Computed values

HSE06 hybrid DFT predicts that F on O's site next to Hf on Si's site in alpha-quartz SiO2 (space group P3221) (net spin 0 μB at charge +1 and 1 μB at charge 0, in a metastable form at charge +1) (remark: it has rearranged away from the named sites; one charge is never the lowest (negative U); one vibration describes it poorly; from an extrapolated curve; such values missed their lab check) has a Huang–Rhys factor for lattice relaxation after the charge-state change +1 → 0, evaluated in charge state 0 of 110. HSE06 hybrid DFT predicts that Zn on Al's site next to interstitial H in α-Al2O3 (space group R-3c) (net spin 0 μB at charge 0 and 1 μB at charge -1, in a metastable form at charge -1) (remark: one charge is never the lowest (negative U); one vibration describes it poorly; from an extrapolated curve; such values missed their lab check) has a Huang–Rhys factor for lattice relaxation after the charge-state change 0 → -1, evaluated in charge state -1 of 67.